First-principles data

C4H20B4Cl2N2O6 (P-1) (+0.8% uniaxial strain along [010]) was studied in HSE06+D3, where its computed band gap equals 5.4 eV.

oxalonitrile (No. 61) (at 2 GPa) was studied in r2SCAN+D3(BJ), where its computed band gap equals 4.3 eV.